First-principles data

At the r²SCAN+rVV10 level, a substitutional manganese impurity at the magnesium site (MnMg) in tetragonal MgTi [P4/nmm] (1 of 18 replaced) (remark: doubtful: it includes the strain energy of another functional's geometry) shows a substitution energy of 0.18 eV.

According to LDA, a sheet of Ca3Cu2O4Br2 [I4/mmm] (2 layers) has a computed band gap of 0.00 eV.

According to HISS, a rhombohedral La4Zn3Ga(11-20) slab [R-3m] (13.1-Å-thick slab) (remark: doubtful: the cell's symmetry or starting geometry may have kept it from a lower structure) has a work function of 3.13 eV.

According to N12, In substituting for Zn in Sc2Rh4ZnSn [R-3m] (1 in 4) (remark: doubtful: it includes the strain energy of another functional's geometry) has a substitution energy of -0.04 eV.

According to HSEsol, a monoclinic Hf2Mo3Si4(010) slab [P2_1/c] (6.7-Å-thick slab) (remark: doubtful: it includes the strain energy of another functional's geometry) has a surface energy of 2.60 J/m2.

According to PET-OMat-S (machine-learned potential), a substitutional aluminum impurity at the cadmium site (AlCd) in orthorhombic Mg2CdZnTe4 [Amm2] (1 of 4 replaced) has a substitution energy of 0.49 eV.

At the PBEsol level, hexagonal SnSiO4 [P6_3] shows an electron effective mass of 0.57 m_e.

According to HSE06, an orthorhombic VOF(001) slab [Pnma] (10.3-Å-thick slab) has a computed band gap of 1.66 eV.

According to PET-OMat-S (machine-learned potential), neutral antisite lanthanum on the iridium sublattice (LaIr) in tetragonal LaCoIrGe2 [I-4m2] (25-atom supercell, elemental reference states) has a formation energy of 3.08 eV.

According to OFR2, Cd4ZnS4Se [R3m] (remark: doubtful: it includes the strain energy of another functional's geometry) has a formation energy of -0.74 eV/atom.

According to HSE06, a tetragonal Mn2CrGeN(100) slab [I4/mcm] (5.2-Å-thick slab) has a density of states within about 0.2 eV of the Fermi level of 0.269 states/eV per atom, a spin polarisation near the Fermi level of -33.34 % and a largest spin moment on one atom of 3.480 μB.

According to HSEsol, a tetragonal DyVO4(110) slab [I4_1/amd] (5.0-Å-thick slab) (remark: doubtful: it includes the strain energy of another functional's geometry) has a surface energy of 0.73 J/m2.

At the vdW-DF level, an orthorhombic BaCaCdPAs(110) slab [Cmc2_1] (12.7-Å-thick slab) (remark: doubtful: it includes the strain energy of another functional's geometry) shows a surface energy of 0.93 J/m2.

At the HSE06 level, a neutral oxygen interstitial (O_i) in rhombohedral Sr3Al2Hf3O12 [R3] (40-atom supercell, elemental reference states) (remark: doubtful: the cells may differ in a second way, such as a distortion that only some of them made, so their differences needn't come from the stated change) shows a formation energy of 0.15 eV.

According to HSE06+D3(BJ), a neutral Pt vacancy (site 1 of 2) in HfPt4Se10 [P-3m1] (45-atom cell, from the pure elements) (remark: doubtful: it includes the strain energy of another functional's geometry) has a formation energy of 3.94 eV.

At the r2SCAN level, a monoclinic Y5Ir2(001) slab [C2/c] (10.6-Å-thick slab) shows a density of states within about 0.2 eV of the Fermi level of 0.955 states/eV per atom.

According to vdW-DF3-opt2, monoclinic Ir3Rh5Sn4 [Pm] (remark: doubtful: it includes the strain energy of another functional's geometry) has an energy of mixing from Rh2Sn and Ir2Sn in the Pnma structure of 2.148 meV/atom.

At the r2SCAN level, tetragonal Mg9InSn2 [P4/mmm] shows a lattice constant a of 4.460 Å and a lattice constant c of 13.35 Å.

At the PBEsol level, tetragonal SrMgZnGa2 [I-4m2] shows a formation energy of -0.35 eV/atom.

According to PBEsol, neutral antisite tantalum on the molybdenum sublattice (TaMo) (site 1 of 4) in trigonal TaMo4CN4 [P3m1] (40-atom supercell, elemental reference states) has a formation energy of -1.85 eV.

According to r2SCAN, a neutral C vacancy (site 2 of 2) in Y8C4Bi [C2/m] (26-atom cell, from the pure elements) has a formation energy of 1.67 eV.

According to PBEsol+SOC, antiperovskite Cu4N [Pm-3m] has a computed band gap of 0.00 eV.

According to r²SCAN+D4, a substitutional calcium impurity at the magnesium site (CaMg) (next to 1 Al, 3 Mg and 12 Zn) in rhombohedral Mg3Zn8Al [R3m] (with 16.7% calcium) has a density of states within about 0.4 eV of the Fermi level of 0.299 states/eV per atom.

At the vdW-DF-cx level, a trigonal Ni2Au3CuSn6(11-20) slab [P-31m] (7.2-Å-thick slab) shows a computed band gap of 0.00 eV.